Formula & Space group & Method & Calculated energy band gap [eV] & measured \\
\hline
Mg2AlNbO6 & No. 225 & evGW0@r²SCAN & 3.33 & - \\
TaAl & No. 63 & DFT (LDA) & 0.00 & TaAl (phase not stated): band gap 0 eV (metallic, no gap) \\